Compound; Symmetry; Functional; Remark; top zone-centre optical mode [cm-1]
ZrNb2N (zirconium niobium nitride); P4/nmm; PBEsol; without LO-TO splitting; 558